| crystal | symmetry | case | theory | remark | result |
|---|---|---|---|---|---|
| the gas-phase reaction Al(vinyl)3 → AlH(vinyl)2 + C2H2 | - | - | PBE0-D3(BJ) | - | size of the imaginary frequency along the reaction coordinate at the transition state 629 1/cm; d(C-H) of the breaking bond in the transition state 1.865 Å; d(Al-C) of the breaking bond in the transition state 2.139 Å; d_TS(Al-H), forming bond 1.645 Å |
| silicon (100) surface in the 2×1 reconstruction with one hydrogen atom at each end of every dimer | - | etch step (*Si)2(*SiH)SnH + F2(g) → (*Si)(*SiH)SnHF + *SiF (F2 breaking the Sn-Si back bond; Sn in place of the reacting Si atom), periodic slab with a lateral area of 1.18 nm² | HSE06-D3(BJ)//r2SCAN+rVV10 | its k-points omit Γ, so the gap may be too wide | computed energy gap E_g of the thin slab with its surface states prior to the reaction 2.08 eV; HOMO level of the slab before the etch step (E_vac = 0) -5.39 eV; lowest unoccupied orbital energy of the initial slab on the absolute vacuum scale -3.31 eV; computed thin-slab band gap including surface states after the reaction step and removal of any gaseous product 2.27 eV; E_HOMO of the reacted slab (E_vac = 0, any gas product removed) -5.77 eV; slab LUMO energy vs. vacuum after reaction, with any gas-phase product removed -3.50 eV |
| BaPtP | P213 | r2SCAN structure | HSE06 + Boltzmann transport with a constant relaxation time | the same calculation in r2SCAN missed its lab check on Hall coefficients for a constant mean free path; the mean Hall coefficient's sign depends on the scattering that is assumed | ordinary Hall effect (OHE) coefficient at 295 K (weak field, negative for electrons) -6.03 ×10⁻¹⁰ m³/C |
| am-InGaZnO4 with a surface OH concentration of 6.9 per nm² | - | N atom (in C10H31N5Ta; bonded to H, 2 C and Ta; donating an H bond to O) of reacted Ta(NMe2)5 (turned into C10H31N5Ta (with H from the slab, on Ga and O)), surface coverage 0.86 nm⁻² | r2SCAN ΔSCF on r2SCAN+rVV10 geometries | not checked against measurements; one small patch, and a learned potential made the glass; the surface is metastable, as it has a lower form; other products may be lower | core-level N 1s binding-energy shift (relative to N bonded to 2 C and Ta in gaseous Ta(NMe2)5, the mean over its unlike such atoms) 1.00 eV; initial-state part of the N 1s shift (relative to N bonded to 2 C and Ta in gaseous Ta(NMe2)5, the mean over its unlike such atoms) 1.47 eV; final-state (screening) part of the N 1s shift (relative to N bonded to 2 C and Ta in gaseous Ta(NMe2)5, the mean over its unlike such atoms) -0.47 eV |
| H-doped Σ3 (112)[1-10] symmetric tilt grain boundary of fcc Cu | - | solute coverage of 1.6 nm⁻² | DFT (r2SCAN) | this method missed its lab check | impurity segregation energy at its preferred segregation site, relative to its preferred site in bulk copper (negative if bound) -0.07 eV |
| B4C | Cm | Ni in an interstitial position | DFT (r2SCAN) | - | shortest Ni–C bond length, q = +2 2.01 Å; shortest Ni–B bond length, q = -2 1.94 Å |
| [Zn(C3H2O4)(OH)(H2O)3]⁻ in aqueous solution | - | distorted trigonal bipyramidal, singlet, ligand bound by 1 carboxyl O; ligand, in any protonation state: malonate | B3LYP-D4/C-PCM with no outer waters | - | internuclear distance between the most positively charged H and the O bonded to it 0.970 Å; ZPE 366.6 kJ mol⁻¹; coordination number of the Zn center 5 |
| polar orthorhombic (Pca21) Hf0.5Zr0.5O2 with Sc on 6.25% of the cation sites and compensating vacancies on 1.56% of the O sites | - | (111) film at -1% biaxial strain, one quasi-random Hf15Zr15Sc2O63 cell, single domain, axis 1 the long one and 3 along the polarization as counted from fluorite | r2SCAN+rVV10 | - | clamped-ion piezoelectric stress constant e33 0.61 C m⁻²; internal-strain contribution to the piezoelectric constant e33 -2.02 C m⁻²; clamped-ion elastic constant C33 445 GPa |
| Si–N bond cleavage in Si(OH)3-N(CH3)2 (a cluster model of SiCN) by HF in aqueous solution | - | 3 additional explicit H₂O, etchant at 1 mol L⁻¹, associative reaction path | ωB97M-V/SMD//B3LYP-D4 | this method missed its lab check; ωB97M-V's Si-N barriers are far below those from measured etch rates | in vacuo electronic energy contribution to the free energy of activation at 25 °C 46.4 kJ mol⁻¹; continuum solvation contribution to ΔG‡ at 25 °C -12.1 kJ mol⁻¹; zero-point energy contribution to the Gibbs free energy of activation at 25 °C -11.3 kJ mol⁻¹; thermal enthalpy part of the Gibbs energy barrier at 25 °C 2.3 kJ mol⁻¹; entropic barrier −TΔS‡ at 25 °C -6.9 kJ mol⁻¹ |
| free-standing GaS monolayer with Zn at the Ga site | - | - | r2SCAN+rVV10 | - | preferred charge state when the Fermi level lies at the middle of the band gap -1 e |
| bcc-W(110)/C/fcc-Cu(111) heterostructure with carbon at an areal density of 7 atoms/nm² | - | stacking from bottom to top, 14:18 coincidence cell, strain ≤ 1.3%, close-packed rows rotated by 6° from one crystal to the next | DFT-PBEsol | the same calculation in r2SCAN missed its lab check; an idealized interface; a lower structure may exist | W_sep at the weakest cut 3.06 J/m2 |
| Si2Ti | Fddd | randomly distributed substitutional P on Si sites, Si-site fraction 18%, overall site fraction 11.9/100 | DFT-PBEsol | - | mass per unit volume 4.27 g cm⁻³; volume dilatation referred to a perfect lattice of as many sites (uncertain by no less than 0.5 percentage points) -1.1 % |
| Sb-doped tetragonal (P42/nmc) Hf0.5Zr0.5O2 with Sb on 12.5% of cation sites and compensating vacancies on 3.12% of O sites | - | 0 GPa, Hf14Zr14Sb4O62 quasirandom supercell, single configuration | r2SCAN+rVV10 | the tetragonal cell is distorted, and is tetragonal only on average | mass per unit volume 8.016 g cm⁻³; effective polar optical phonon frequency 250 1/cm |
| clean W(110) surface | - | WCl5 adsorbed on a full inhibitor layer of acetylacetone (enol) (bound by Hacac → C5H7O2* + ½ H2; 2.7 per nm²), 1.48 nm² surface unit cell, gas-phase pressure of 10 Pa | transition-state theory on optB88-vdW//r2SCAN+rVV10 | not checked against measurements; the adsorbed precursor is ionized, so this holds only at about one per cell; with estimated vibrations | log10 of the equilibrium site occupancy (fraction of sites) by the intact molecule at 400 °C, neglecting reactions -5.9 |
| beta-N4Si3 | - | Li atom occupying a Si lattice site | r2SCAN with HSE06 band edges | an unsure finite-size correction; the host's gap may be too narrow | (-3/-2) CTL above the VBM 2.44 eV; (-3/-2) CTL below the CBM 3.33 eV |
| amorphous SiO2 with 4.1 OH per nm² | - | reaction O-H* + AlMe2(OiPr) → O-AlMe2* + iPrOH (AlMe2(OiPr) = isopropoxodimethylaluminium) at a full inhibitor layer of bis(dimethylamino)dimethylsilane (bound by SiMe2(NMe2)2 + H* → SiC4H12N* + C2H7N; 2.1 per nm²), 1.45 nm² cell, gas at 10 Pa | transition-state theory on ωB97M-V//r2SCAN+rVV10 | not checked against measurements; one patch of a glass that a learned potential made; the slab has a lower form; with estimated vibrations | E_a for desorption of the gaseous product (Arrhenius, 250 °C) 0.94 eV; lg(k_des/s⁻¹) for gaseous product desorption, T = 250 °C 7.9 |
| self-trapped holes (a peroxide at charge +2) in amorphous In-Ga-Zn oxide (In:Ga:Zn = 5:1:3) | - | on atoms within a few Å of an O site at the top of the valence band, originally bonded to Zn at 1.98 Å, Ga at 1.99 Å, Zn at 2.16 Å, In at 2.16 Å | DD-PBE0 | a learned potential made the glass; not checked against measurements, and a related check on crystals missed; a single hole may be bound too weakly; one site in one model | U_eff -0.96 eV |
| amorphous In-Zn oxide (In:Zn = 2:1) | - | O atom (bonded to 4 In at 2.10 to 2.25 Å), defect-free, quenched sample 1 | DFT (r2SCAN) | such values missed their lab check; a learned potential made the glass | ¹⁷O quadrupolar coupling constant C_Q 2.41 MHz; η_Q 0.57 |
| dissociation of adsorbed CH3N into CH3* and N* on Si-terminated Mo3Si(110) | - | - | RPBE//rev-vdW-DF2 | - | activation energy from the adsorbed reactant 1.84 eV |
| orthorhombic N5Ta3 | - | H in an interstitial position | DFT (r2SCAN) | - | net atomic charge of H from Bader analysis, defect charge state +1 0.40 e |
| the reaction Mo(N(CH3)2)4* → Mo(CH3NCH2)(N(CH3)2)3* + H* on Mo(110) precovered with 14.3 Si per nm² | - | 1.75 nm² cell | r2SCAN+rVV10//rev-vdW-DF2 | the same calculation in rev-vdW-DF2 missed its lab check on clean surfaces' barriers; it binds differently on the clean surface; the clean surface's cell may differ in width | difference in gas-referenced transition-state energy between the covered and clean surfaces (covered − clean) 3.17 eV |
| bilayer-stepped 4H-SiC(000-1), otherwise H-saturated | - | reaction NH3(g) → NH2* + H* (dissociative adsorption; NH2 goes to the Si atom and H to the C atom) at an atom of a step's edge and a top atom bonded to it (bare Si and bare C), 2.62 nm² slab cell | RPBE//r2SCAN+rVV10 | r2SCAN+rVV10 missed its lab check on barriers | forward reaction barrier from the adsorbed state 0.49 eV; E_TS relative to separated reactants -0.23 eV; reverse activation energy 2.29 eV |
| NTi2 | P42/mnm | H interstitial migration | RPBE on rescaled r2SCAN geometries | not checked against measurements | migration barrier for 3D diffusion without ZPE correction 0.88 eV; 3D diffusion barrier with r2SCAN zero-point correction 0.90 eV |
| clean Ru(0001) surface | - | tetrakis(ethylmethylamido)hafnium adsorbed on a full inhibitor layer of pyridine (bound by pyridine → pyridine*; 2.5 per nm²), less one molecule per cell,, lateral cell area: 1.57 nm² | transition-state theory on rev-vdW-DF2//r2SCAN+rVV10 | not checked against measurements; with estimated vibrations | Arrhenius activation energy for molecular desorption (250 °C) 0.99 eV; log10 k_des (k_des in s⁻¹) for desorption of the intact molecule at 150 °C 8.6; log10 k_des (k_des in s⁻¹) for desorption of the intact molecule at 250 °C 10.9; log10 k_des (k_des in s⁻¹) for desorption of the intact molecule at 350 °C 12.4 |
| clean α-Al2O3(0001) surface | - | Si atom (bonded to H and 3 N) of intact adsorbed SiH(NMe2)3, surface coverage 0.73 nm⁻² | PBEsol ΔSCF on r2SCAN+rVV10 geometries | its lab check passed, but had no case like this | Si 2p3/2 binding energy (referenced to the vacuum level of the adsorbate-free surface, calibrated to one measured line) 107.86 eV |
| gas-phase reaction InCl(OiPr)2 → InCl(OiPr) + OiPr | - | - | PBE0-D3(BJ) | not checked against measurements | bond dissociation enthalpy at 298 K 274.3 kJ mol⁻¹; reaction entropy change at 298 K, 1 bar 195 J/(mol K) |
| TiN(111) with a complete O monolayer at the would-be N positions and 1/3 ML of H bound to O | - | C atom (bonded to H and 2 C; one of 5 alike) of intact adsorbed benzaldehyde, surface coverage 1.08 nm⁻² | r2SCAN ΔSCF on r2SCAN+rVV10 geometries | not checked against measurements; an idealized termination; a bond of the surface opens | core-level C 1s binding-energy shift (relative to C bonded to H and 2 C in gaseous benzaldehyde, 1.38 and 1.40 Å from its heavy neighbours, after adding the adsorbate-free surface's work function) -2.72 eV; initial-state part of the C 1s shift (relative to C bonded to H and 2 C in gaseous benzaldehyde, 1.38 and 1.40 Å from its heavy neighbours, after adding the adsorbate-free surface's work function) -1.02 eV; final-state (screening) part of the C 1s shift (relative to C bonded to H and 2 C in gaseous benzaldehyde, 1.38 and 1.40 Å from its heavy neighbours, after adding the adsorbate-free surface's work function) -1.70 eV |
| Si–O bond cleavage in Si(OSiH3)2(OH)-OSiH3 (a cluster model of SiO2) by H3PO4 in aqueous solution | - | extra explicit H2O: 3, etchant: 1 M, path: second alternative to the lowest found, mechanism: associative | LC-ωPBE-D3(BJ)/SMD//B3LYP-D4 | this method missed its lab check | Δ‡G at 25 °C (greatest increase from the reactants or any preceding local minimum) 86.8 kJ mol⁻¹ |
| a-In–Ga–Zn–O with cation ratio In:Ga:Zn = 10:1:1 | - | H atom (of a hydroxyl; nearest O at 0.970 and 2.33 Å; its O has Ga at 2.00 Å (which has 6 O), In at 2.17 Å (4 O)) at interstitial H (charge -1; as a hydroxyl; nearest metals In at 2.6 Å, Ga at 2.6 Å, Ga at 2.8 Å, In at 2.8 Å and In at 3.1 Å) | LAK on r2SCAN geometries | such values missed their lab check, which had only other elements; a learned potential made the glass; it may ionize in a larger cell; metals trap two of the electrons, and in HSE06 such forms are almost never as stable as charge +1; includes a lasting rearrangement of the glass | ²H NMR quadrupolar coupling parameter C_Q 0.288 MHz; η_Q 0.06 |
| stack of two antiparallel ZrSe2 monolayers slipping from the AbC AcB to the AbC BaC stacking sequence | - | biaxial strain of -2%, stacking sequence read from the bottom up, capital letters denote anions | r2SCAN+rVV10 | not checked against measurements | maximum interlayer shear stress 246 MPa; 2D elastic stiffness c11 (single layer) 81.5 N/m; 2D elastic stiffness c12 (single layer) 18.0 N/m |
| gas-phase reaction ReBr5 → ReBr4 + Br | - | - | r2SCAN-D4//PBE0-D3(BJ) | a ground state's spin is unsure | bond dissociation enthalpy at 298 K 216.2 kJ mol⁻¹ |
| a-In–Ga–Zn–O with cation ratio In:Ga:Zn = 4:1:1 | - | O atom (bonded to 2 In and 1 Zn at 1.92 to 2.04 Å), non-defective cell, melt-quench realization 2 | HSE06 on r2SCAN geometries | such values missed their lab check; a learned potential made the glass | ¹⁷O quadrupolar coupling constant C_Q 5.20 MHz |